Calculated properties

a-HfO2/a-Al2O3 interface with a nearby oxygen vacancy, 0.9 Å from interface 1 in a-HfO2, coordinated by 1 Al and 2 Hf / HSE06 (remark: one site in one model; shallow levels aren't counted; the defect moves or rebonds away from this site; a lower structure may be missing) / preferred charge state for a Fermi level at the valence band top of amorphous HfO2 2 e / stable charge state at the CBM of amorphous HfO2 0.00 e
Ge on Hf's site near the interface of amorphous HfO2 on amorphous SiO2, 0.1 Å into the amorphous HfO2 from interface 2, at a site bonded to 7 O / HISS (remark: one site in one model; shallow levels aren't counted; includes a wider rearrangement of the stack) / preferred charge state for a Fermi level at the valence band top of amorphous HfO2 2 e / stable charge state at the CBM of amorphous HfO2 -2 e